First-principles data

PtSeTe (space group P-3m1) was studied in r²SCAN+D3(BJ), where its density of states within about 0.4 eV of the Fermi level equals 0.329 states/eV per atom. A neutral Hf vacancy in Hf$_3$La$_2$O$_9$ (space group #197) (28-atom cell) was studied in HSE, where its mean outward shift of the defect site's first shell of neighbours equals 0.344 Å and its largest shift of a host atom equals 0.472 Å.